When Mg₃Te₄Y (#65) is calculated with r2SCAN meta-GGA, the energy of formation is -1.09 eV/atom.